{"compound": "AlGa2P3", "space_group": "No. 119", "system": "-1.5% equibiaxial strain in (001)", "method": "PBEsol", "ΔE vs. the undeformed cell [meV/atom]": 4.150, "⟨σ_∥⟩ (tension positive) [GPa]": -2.143}
{"compound": "hexagonal diamond Si", "method": "revPBE", "C33 [GPa]": 202.5, "C44 [GPa]": 50.22}
{"compound": "TlSe-type GaInSe2", "system": "-3% equibiaxial strain in (100)", "method": "r2SCAN", "ΔE vs. the undeformed cell [meV/atom]": 11.30, "⟨σ_∥⟩ (tension positive) [GPa]": -2.329}
{"compound": "Zr2CaSrO6", "space_group": "No. 65", "method": "rigid-ion Morse (force field)", "atomic volume [Å^3/atom]": 13.7}
{"compound": "CdPTe3", "space_group": "C2/m", "method": "PBE+D3(BJ)", "lattice parameter a [angstrom]": 6.980, "unit-cell edge length b [angstrom]": 12.10, "length of lattice vector c [angstrom]": 7.432, "D_calc [g/cm3]": 5.841, "nearest-neighbor distance averaged over all atoms [angstrom]": 2.534, "interaxial angle β in the conventional cell [deg]": 107.6}
{"compound": "AlInS3", "space_group": "No. 8", "method": "r2SCAN", "E_form [eV atom⁻¹]": -0.95}
{"compound": "BCT-ZnO", "method": "PBE+D3(BJ)", "E − E_WZ [meV/atom]": 33.54}
{"compound": "IrRuTi2O8", "space_group": "No. 35", "system": "-2% axial strain in the [010] direction", "method": "PBE", "net magnetic moment μ [Bohr magnetons per atom]": 0.06}